Simulation summary

Within r²SCAN+rVV10, monoclinic Cl8Pu2U (C2/m) is found to have a nearest neighbours (Pu–Cl) of 2.77 Å and a nearest neighbours (U–Cl) of 2.86 Å. Within r2SCAN, cubic IK2LaO6 (Fm-3m) is found to have a mean Bader basin volume (K) of 18.2 Å³, a mean Bader basin volume (La) of 18.2 Å³, a mean Bader basin volume (I) of 8.3 Å³ and a mean Bader basin volume (O) of 15.0 Å³.